[PW91] tantalum(IV) oxide (Fm-3m), at 6 GPa (remark: doubtful: it includes the strain energy of another functional's geometry): enthalpy relative to the rutile structure = 243.7 meV/atom
[GFN1-xTB (tight binding)] fluorite ruthenia, at 3 GPa: enthalpy relative to the rutile structure = 342.6 meV/atom